Simulation summary

| Crystal | Symmetry | Theory | Highest spin moment of any atom [Bohr magnetons] |
|---|---|---|---|
| Hf3VS8 | P-3m1 | LDA+U | 1.770 |